First-principles data

rhombohedral NaScTe₂ [R3̄m, no. 166] was studied in HSE06 hybrid DFT, where its theoretical lowest direct bandgap equals 2.15 eV.

Within r2SCAN meta-GGA, tetragonal lanthanum oxychloride [P4/nmm, no. 129] is found to have a theoretical lowest direct bandgap of 4.56 eV.

As measured, HgGa2S4 (I-4) has a smallest direct gap of 2.85 eV (single crystal, 300 K, approximate, onset of direct transitions, Schottky barrier photosensitivity spectrum). As measured, HgGa2S4 (defect chalcopyrite, I-4) has a density of 5 g/cm³. Within HSE06+D3, defect stannite mercury thiogallate is found to have a theoretical lowest direct bandgap of 2.56 eV, a crystal density of 5.15 g/cc and an energy relative to the most stable decomposition products of 12 meV per atom.

Within r2SCAN meta-GGA, rhombohedral CaLa₃H₁₁ [R3m, no. 160] is found to have a theoretical lowest direct bandgap of 3.00 eV.

rhombohedral Na₃Er₂Cl₉ [R32, no. 155] was studied in r2SCAN meta-GGA (remark: 4f levels left out), where its theoretical lowest direct bandgap equals 5.49 eV.

rhombohedral NbSBr [R3m, no. 160] was studied in HSE06 hybrid DFT, where its theoretical lowest direct bandgap equals 1.20 eV.

rhombohedral potassium niobate was studied in HSE06 hybrid DFT, where its theoretical lowest direct bandgap equals 4.63 eV.

Within HSE06 hybrid DFT, Rb2Al2Si3O10 [Fdd2] is found to have a theoretical lowest direct bandgap of 6.52 eV.

HfOSe [P4/nmm] was studied in HSE06 hybrid DFT, where its theoretical lowest direct bandgap equals 1.68 eV.

monoclinic Rb₂SrCl₄ [C2, no. 5] was studied in HSE06 hybrid DFT, where its theoretical lowest direct bandgap equals 6.21 eV.

Within HSE06 hybrid DFT, tetragonal AgGaSnS₄ [I4̄, no. 82] is found to have a theoretical lowest direct bandgap of 2.51 eV.

LaHTe [P63/mmc] was studied in r2SCAN+rVV10, where its theoretical lowest direct bandgap equals 2.25 eV.